3R-MoS2, substitutional Ca impurity at the Mo site by r2SCAN+rVV10 with HSE06 band edges (remark: a further charge may be stable) -> maximum stable charge state, q_max 0.00 e, minimum stable charge q_min -2 e
Al7BN8 [Cm], Ba on Al's site, an ordered alloy, on the 4b site with 4 N neighbours at a mean 1.90 Å by r2SCAN with HSE06 band edges (remark: a lower state may be missing; this method missed its lab check) -> maximum stable charge state, q_max 3 e, minimum stable charge q_min -1 e
Bi3SbTe6 [R-3m], substitutional Br impurity at the Te site, an ordered alloy, on the 3a site with 6 Bi neighbours at a mean 3.26 Å by DD-RSH-CAM (remark: a further charge may be stable; this method missed its lab check) -> maximum stable charge state, q_max 1 e, minimum stable charge q_min 0.00 e
InAl7N8 [Cm], substitutional Au impurity at the In site, an ordered alloy by DD-RSH-CAM (remark: a charge may not be stable) -> maximum stable charge state, q_max 2 e
alpha-GeSe, substitutional Bi impurity at the Se site by DD-RSH-CAM (remark: a charge may not be stable; a further charge may be stable; this method missed its lab check) -> maximum stable charge state, q_max 1 e
YAG (Y3Al5O12) [Ia-3d], substitutional Se impurity at the O site by DD-RSH-CAM (remark: a further charge may be stable; the carriers may be the host's own; a charge may not be stable) -> maximum stable charge state, q_max 6 e
Al8SbAs7 [F-43m], substitutional B impurity at the Sb site, an ordered alloy by DD-RSH-CAM (remark: a further charge may be stable) -> maximum stable charge state, q_max 0.00 e, minimum stable charge q_min -2 e
cubic Dy2O3, substitutional Ru impurity at the Dy site, on the 8a site with 6 O neighbours at a mean 2.28 Å by HSE -> maximum stable charge state, q_max 2 e
zinc-blende InSb [F-43m], substitutional Cd impurity at the In site by DD-RSH-CAM (remark: this method missed its lab check) -> maximum stable charge state, q_max 0.00 e, minimum stable charge q_min -1 e
sphalerite (ZnS), substitutional Bi impurity at the S site by DD-RSH-CAM (remark: this method missed its lab check) -> maximum stable charge state, q_max 3 e, minimum stable charge q_min -1 e
ZnInGaO4 [R3m], substitutional Ba impurity at the Ga site by HSE (remark: the carriers may be the host's own; a charge may not be stable; a further charge may be stable; not checked against measurements) -> maximum stable charge state, q_max 1 e
ferroelectric SrBi2Ta2O9, substitutional As impurity at the O site, on the 8b site with 1 Ta neighbours at a mean 1.89 Å by r2SCAN with HSE06 band edges (remark: this method missed its lab check) -> maximum stable charge state, q_max 7 e, minimum stable charge q_min -1 e